DFT results

With LAK on r²SCAN geometries, we obtain for an In atom (bonded to 6 O at 2.15 to 2.31 Å) in amorphous InGaZnO4 (cooled at 3 K/ps) (defect-free, quenched sample 1) (remark: such values missed their lab check, which had only other elements; a learned potential made the glass; the sign means little, as η is near 1) a C_Q (e²qQ/h) of ¹¹⁵In of -181 MHz.